WMoO4 (Pmc21) was studied in r2SCAN+U, where its K<sub>0</sub> equals 109 GPa.

Within r²SCAN, NaRaP (Pnma) is found to have a K<sub>0</sub> of 32 GPa.

MnZr<sub>2</sub>S<sub>4</sub> (#227) was studied in r²SCAN, where its K<sub>0</sub> equals 86 GPa.

Tl<sub>2</sub>HgCd<sub>3</sub>Te<sub>5</sub> (#6) was studied in r2SCAN+rVV10, where its K<sub>0</sub> equals 36 GPa.

Within r2SCAN+rVV10, Sc<sub>4</sub>FePd<sub>3</sub>Sb<sub>4</sub> (#215) is found to have a K<sub>0</sub> of 107 GPa.

VH (Cccm) was studied in r²SCAN, where its K<sub>0</sub> equals 118 GPa.

Measurements on Ga2O3 (β, C2/m) find a bulk modulus of 185 GPa (single crystal). Within r²SCAN, Rh2O3(II)-type gallium oxide is found to have a K<sub>0</sub> of 235 GPa.

Within r2SCAN+rVV10, Pb<sub>5</sub>SnO<sub>8</sub> (#10) is found to have a K<sub>0</sub> of 57 GPa.